Calculated properties

| Formula | Symmetry | System | Method | Remark | Result |
|---|---|---|---|---|---|
| ZB GaAs | - | vacancy–nitrogen defect pair (V_Ga–N_As), charge -2, spin 1/2, about C1 symmetry, nucleus: As with 3 Ga at 2.43 to 2.47 Å, 3.52 Å from the atom with the most spin | DD-PBE0 on HSE06 geometries | - | arsenic-75 quadrupolar coupling constant C_Q 38.0 MHz; N↑ − N↓ in the atom's Voronoi cell 0.204 electrons |
| CH2CCHCCH2 adsorbed on the (010) surface of ScSi with mixed Sc/Si termination (lattice parameters c < a < b) | - | - | rev-vdW-DF2 | - | net Bader charge of the adsorbate -3.48 e; adsorption-induced work function shift Δφ for a surface area of 1.16 nm² per adsorbate 0.25 eV; top harmonic vibrational frequency of the adsorbed species 2957 cm⁻¹ |
| amorphous Ga2O3 | - | O atom (bonded to 3 Ga; 3.81 Å from the defect) at interstitial H (charge +1; as a hydroxyl; nearest metals Ga at 2.4 Å, Ga at 2.5 Å, Ga at 2.7 Å, Ga at 3.1 Å and Ga at 3.3 Å) | HSE06 on r2SCAN geometries | such values missed their lab check; a learned potential made the glass; includes a lasting rearrangement of the glass | ¹⁷O quadrupole coupling constant (C_Q) 5.11 MHz |
| V_O at the 180° (010) domain wall in orthorhombic Pca2_1 HfO2 | - | with the tetragonal pattern kept and the polar layers in register, at -1% biaxial strain across the polar axis, charge +2, defect at (0.25, 0.25, 0.25) of the non-polar parent's cell, 4-fold O site, one defect per 53 Å² of wall | LDA on r2SCAN+rVV10 geometries | not checked against measurements; the wall slides freely from some places; the wall is held partway through a step, so it depends on the defects' spacing; uncorrected for its images' field, which can attract the wall | defect–domain-wall binding energy (positive = attractive) 0.973 eV |
| Zn2SnO4 | P4122, #91 | substitutional germanium on the tin site | DFT (r2SCAN) | - | germanium Bader net charge at a total defect charge of 0 2.49 e |
| AlCl3 on substrate-free graphene | - | coverage 0.77 per nm², intact | r2SCAN+rVV10 | not checked against measurements; counts from the monomer, though the vapour can be largely dimers | adsorption energy, defined as E(adsorbate/surface) − E(surface) − E(free adsorbate) -0.52 eV |
| bare CoSi2(111), ending in a Si-Co-Si trilayer | - | F atom (bonded to C; one of 2 alike) of intact adsorbed CF2, coverage 0.91 per nm² | RPBE ΔSCF on r2SCAN+rVV10 geometries | its lab check passed, but had no case like this; at best metastable, as a reacted form is lower | F 1s BE (vs. E_F, one-point calibration to experiment) 685.63 eV |
| reaction Mo(C6H6)2* → Mo(cyclo[CCHCHCHCHCH])(C6H6)* + H* on Si-terminated tetragonal MoSi2(112) | - | - | harmonic transition-state theory on RPBE//rev-vdW-DF2 | the barrier may be too low, as DFT didn't follow the whole path; no saddle, as the path falls straight to the products | log10 of the reverse rate constant in s⁻¹ at 300 °C, per site at unit coverages -7.8; log10 of the probability of reaction per surface impingement from the gas at 300 °C -9.2 |
| low-density a-InGaZnO4 (ρ = 5.53 g/cm³) | - | O atom (bonded to 2 In, 1 Ga and 1 Zn; 2.93 Å from the defect) at an O vacancy holding two H (charge 0; as two H on metals; the missing O was bonded to 2 In and 2 Zn; nearest metals In at 2.0 Å, Zn at 2.2 Å, In at 2.3 Å, Zn at 2.5 Å and Zn at 3.5 Å) | HSE06 on r2SCAN geometries | such values missed their lab check; a learned potential made the glass | ¹⁷O quadrupole coupling constant (C_Q) -4.10 MHz |
| adsorbed H atom on Ni/Si-terminated NiSi(111) in the presence of preadsorbed Si (10.4 atoms nm⁻²) | - | 1.16 nm² cell | optB88-vdW//rev-vdW-DF2 | the same calculation in rev-vdW-DF2 missed its lab check on clean surfaces | ΔE_f (vs. H2(g)) -0.68 eV; E_ads − E_ads(clean surface), positive if weaker -0.07 eV |
| isolated Cu adatom on Cu(100) with 0.25 ML of Ru substituted into the surface layer | - | - | r2SCAN+rVV10 | not checked against measurements; the slab's magnetism may be an artefact; the added element's arrangement is assumed | adatom migration barrier for hopping in the most favorable direction 0.583 eV; adatom–substrate atom exchange barrier 0.808 eV |
| amorphous In-Ga-Zn oxide (In:Ga:Zn = 1:1:2) | - | O atom (bonded to 1 In, 1 Ga and 1 Zn; 3.26 Å from the defect) at an O vacancy holding one H (charge +1; as H on metal; the missing O was bonded to 1 In and 2 Zn; nearest metals Zn at 1.8 Å, Zn at 1.9 Å, In at 2.8 Å, Zn at 2.8 Å and Zn at 3.3 Å) | HSE06 on r2SCAN geometries | such values missed their lab check; a learned potential made the glass; the sign means little, as η is near 1 | ¹⁷O quadrupole coupling constant (C_Q) -3.43 MHz |
| Cl-for-Ru substitution at the Σ7 [-111] (321) symmetrical tilt GB of RuAl (CsCl prototype) | - | 1.0 solute atoms per nm² | r2SCAN + Landauer transport | this method missed its lab check on pure metals' clean boundaries; may not be converged | increase in resistance-area product over the clean boundary 0.15 fΩ m²; AR 1.27 fΩ m²; mean electron reflection probability 63.4 %; Landauer G/A 0.5000 ×10¹⁵ S/m² |
| otherwise H-saturated Ge(110) | - | reaction Si3H8(g) → Si2H5* + SiH3* (dissociative adsorption) at two bonded surface atoms (bare Ge and bare Ge), 1.36 nm² cell | transition-state theory on HSE06-D3(BJ)//r2SCAN+rVV10 with a ωB97M-V cluster correction | r2SCAN+rVV10 missed its lab check on barriers | log10(rate/s⁻¹) per free site from the gas at 1 Torr, 300 °C -2.8; log10(rate/s⁻¹) per free site from the gas at 1 Torr, 400 °C -2.4; log10(rate/s⁻¹) per free site from the gas at 1 Torr, 500 °C -2.0; log10(k/s⁻¹) from the adsorbed state at 300 °C 3.6; log10(k/s⁻¹) from the adsorbed state at 400 °C 4.8; log10(k/s⁻¹) from the adsorbed state at 500 °C 5.7 |
| gas-phase dissociative electron attachment e⁻ + TeCl(OEt) → Te(OEt) + Cl⁻ | - | - | PBE0-D3(BJ)//ωB97X-D3(BJ) | not checked against measurements | thermodynamic threshold (T = 0 K) -0.75 eV |
| carbon incorporated interstitially at the coincidence phase boundary between (111)-oriented Al3Sc and Ti-terminated, (111)-oriented TiN | - | one solute atom per 0.87 nm², matched at 1:4 surface cells, rotated by 0°, TiN strained by -3.4% and -3.4% | DFT (r2SCAN) | this method missed its lab check; an idealized interface, with no sites tried inside the TiN; the conductor would break within itself first | change in ideal work of separation per segregant atom, Rice-Wang thermodynamic model, segregant on the Al3Sc fracture surface (negative if embrittling) 0.02 eV; change in interfacial work of separation ΔW_sep per area, solute on the Al3Sc side after fracture 0.00 J m⁻² |
| AlF on Ir(211) | - | 1.09 nm² cell | rev-vdW-DF2 | not checked against measurements; lies above a mixture of thinner and denser layers in rev-vdW-DF2 | average adsorption energy per adsorbate at a coverage of 3.7 nm⁻² (negative if bound) -4.04 eV; average adsorption energy per adsorbate at a coverage of 7.3 nm⁻² (negative if bound) -3.99 eV; average adsorption energy per adsorbate at a coverage of 9.1 nm⁻² (negative if bound) -3.88 eV |
| tetragonal (P42/nmc) ZrO2 | - | clamped to the polar phase's (011) plane at 0% biaxial strain, in its own lowest orientation | DFT-PBEsol | the same calculation in r2SCAN+rVV10 missed its lab check | mean static k value at fixed strain 57.9; static ε^S_33 in the film frame, with the fourfold axis in the film plane 78.5; lowest principal low-frequency permittivity at constant strain, electronic plus ionic 19.0; intermediate principal component of the static permittivity tensor (clamped) 76.3; maximum principal static dielectric constant, strain-clamped 78.5 |
| clean W(110) | - | reaction Ru(EtCp)2 → Ru(EtCp)* + EtCp* (Ru(EtCp)2 = bis(ethylcyclopentadienyl)ruthenium), 1.13 nm² cell | r2SCAN+rVV10 | this method missed its lab check on barriers; a higher saddle may lie on the way; crowded by its periodic images | saddle-point energy relative to the isolated reactants -3.41 eV |
| substitutional S on the Ti site in freestanding TiS3 monolayer | - | - | hybrid DFT (HSE06) | not checked against measurements | formation energy when neutral (from α-S and hcp Ti) 6.75 eV; neutral defect formation energy (Ti-rich) 8.24 eV; neutral defect formation energy (S-rich) 2.26 eV |
| ZnF2 (110) surface | - | reaction Zn* + 2 F* + PMe3(g) → Zn vacancy + ZnF2(PMe3)(g) at a top Zn atom (originally bonded to 5 F), 1.65 nm² cell | HSE06-D3(BJ)//r2SCAN+rVV10 | not checked against measurements | ΔE_rxn per atom removed (overall reaction) 2.52 eV |
| alpha-quartz SiO2 | - | substitutional phosphorus on the oxygen site, charge +1, spin 1, about C1 symmetry, nucleus: Si with 3 O at 1.59 Å and 1 P at 2.23 Å, 2.23 Å from the atom with the most spin | DD-PBE0 on HSE06 geometries | the ground state is unsure | N↑ − N↓ in the atom's Voronoi cell 0.053 electrons |
| gas-phase dissociative ionization e⁻ + BMe2(AsH3) → BMe2⁺ + AsH3 + 2 e⁻ | - | - | r2SCAN-D4//ωB97X-D3(BJ) | not checked against measurements; the neutral has a lower form | thermodynamic threshold (T = 0 K) 6.66 eV |
| gaseous InH2(AsH3)⁺ | - | singlet, cation of: (arsine)dihydridoindium | ωB97X-D3(BJ) | - | center–ligand internuclear distance R(In–H) 1.676 Å; In–As distance 2.732 Å; smallest ∠(As–In–H) 103 degrees; max. bond angle As-In-H 105 degrees; H–In–H angle 151 degrees |
| Se-substituted InP (F-43m, 3.7% Se occupancy on the P site, 7.3×10²⁰ cm⁻³) | - | periodic array of neutral dopants, at the undoped r2SCAN+rVV10 lattice, no spin-orbit coupling | DFT (r2SCAN) | not checked against measurements | number of conduction-band electrons per donor 1 |
| tetragonal (P42/nmc) HfO2 with Ce on 6.25% of the cation sites, with the dopants filling adjacent cation planes in turn, normal to the polar phase's b axis | - | stress-free, Hf30Ce2O64 cell | HSE06 on r2SCAN+rVV10 geometries | not checked against measurements | calculated E_gap (counting any defect levels) 4.28 eV |
| CH3NCH* → CH3NC* + H* on Rh(111) | - | - | rev-vdW-DF2 | not checked against measurements | Δ_rE for separately adsorbed species 0.02 eV |
| an O vacancy near the interface of amorphous SiO2 on amorphous InGaZnO4 (model 2) | - | 6.6 Å into the amorphous InGaZnO4 from interface 1, at a site bonded to 3 Ga + 1 In | TASK | one site in one model; a metastable level in HSE06; the same calculation in HSE06 missed its lab check | thermodynamic charge-state transition energy (+1/0) measured from the valence band top of amorphous InGaZnO4 1.19 eV |
| gas-phase reaction e + SiH2FCl → SiH2Cl + F⁺ + 2e | - | - | CCSD(T)//ωB97X-D3(BJ) | not checked against measurements | thermodynamic threshold (T = 0 K) 23.95 eV |
| ZB InP | - | substitutional iron on the indium site, net spin 5 μB at charge 0 and 4 μB at charge -1 | DD-r2SCAN | this level is far from its measurements; such values missed their lab check | vertical PL energy, conduction band electron captured by the defect at q = 0 0.55 eV; vertical optical ionization energy, electron to the conduction band, initial charge state -1 0.77 eV; vertical emission energy for recombination of a valence band hole with the defect in charge state -1 0.71 eV; vertical photoionization energy for hole emission from charge state 0 0.93 eV |
| amorphous In-Ga-Zn-O (In:Ga:Zn = 3:1:2) | - | O atom (bonded to 2 In and 1 Zn; 3.82 Å from the defect) at interstitial H (charge -1; as a hydroxyl; nearest metals Zn at 2.3 Å, Zn at 2.5 Å, In at 2.8 Å, In at 2.8 Å and Zn at 2.9 Å) | HSE06 on r2SCAN geometries | such values missed their lab check; a learned potential made the glass; it may ionize in a larger cell; metals trap two of the electrons, and in HSE06 such forms are almost never as stable as charge +1 | ¹⁷O quadrupole coupling constant (C_Q) 5.45 MHz |
| MgO | Fm-3m, #225 | - | DFT (r2SCAN) | - | isotropic on-site force constant of Mg 12.3 eV/Å² |